Computed values

r2SCAN ΔSCF on r2SCAN+rVV10 geometries predicts that a surface O atom (bonded to 3 Al, and to Si of the adsorbate; 0.1 Å below the adsorbate-free surface's top heavy atom; one of 3 alike) beside reacted SiF2 (split into Si (on O) and 2 × F (on Al)) on bare, unpassivated (0001) surface of the α polymorph of Al₂O₃ (coverage = 0.73/nm2) (remark: its lab check passed, but had no case like this; other products may be lower) has an O 1s BE (vs. E_vac of the adsorbate-free surface, one-point calibration to experiment) of 536.38 eV, an oxygen 1s core-electron binding energy shift (ΔCEBE) from the same level in the substrate of 1.04 eV, an initial-state contribution to the O 1s core-level shift relative to the substrate peak of 0.96 eV and a screening component of the substrate-referenced oxygen 1s binding-energy shift of 0.08 eV.
PBEsol ΔSCF on r2SCAN+rVV10 geometries gives an O atom (in AlClHO; bonded to H and Al; accepting an H bond from O) of the adsorbed product of the step O-AlCl2* + H2O → O-AlCl(OH)* + HCl (earlier: AlCl3 monomer binds at O-H and loses Cl as HCl) on (101) face of alpha-cristobalite SiO₂ carrying 4.9 hydroxyls per square nanometre as single silanols (coverage = 0.61/nm2) (remark: its lab check passed, but had no case like this; the product may have lower forms) an O 1s BE (vs. E_vac of the adsorbate-free surface, one-point calibration to experiment) of 538.06 eV and an oxygen 1s core-electron binding energy shift (ΔCEBE) from the same level in the substrate of 0.12 eV.